When Hf3CoGe3 [C2/m] is calculated with DFT (r2SCAN), the modulus of rigidity is 83 GPa and the Young's modulus E is 211 GPa.
When LiSc5In3 [P63/mcm] is calculated with DFT (r2SCAN), the modulus of rigidity is 42 GPa and the Young's modulus E is 105 GPa.
When Zn3Te2Se [Cc] is calculated with r2SCAN+rVV10, the modulus of rigidity is 27 GPa and the Young's modulus E is 69 GPa.
When Hf3Co8Zn [R3m] is calculated with DFT (r2SCAN), the modulus of rigidity is 48 GPa and the Young's modulus E is 132 GPa.
We ran DFT (r2SCAN) on Li2MnPt9 [P4/mmm] and found that its modulus of rigidity is 90 GPa and its Young's modulus E is 236 GPa.
We ran DFT (r2SCAN) on CsS3 [P-1] and found that its modulus of rigidity is 7 GPa and its Young's modulus E is 17 GPa.
We ran DFT (r2SCAN) on Er4CdS2 [Cmcm] and found that its modulus of rigidity is 38 GPa and its Young's modulus E is 99 GPa.
We ran DFT (r2SCAN) on AgRhS2 [P21/m] and found that its modulus of rigidity is 25 GPa and its Young's modulus E is 70 GPa.
We ran DFT (r2SCAN) on GaGe2Sb [R3m] and found that its modulus of rigidity is 41 GPa and its Young's modulus E is 100 GPa.
When MgHg3Se4 [I-42m] is calculated with r2SCAN+rVV10, the modulus of rigidity is 13 GPa and the Young's modulus E is 37 GPa.
When In3SiO6 [R-3] is calculated with DFT (r2SCAN), the modulus of rigidity is 52 GPa and the Young's modulus E is 142 GPa.
When ZrOSe [P213] is calculated with DFT (r2SCAN), the modulus of rigidity is 55 GPa and the Young's modulus E is 145 GPa.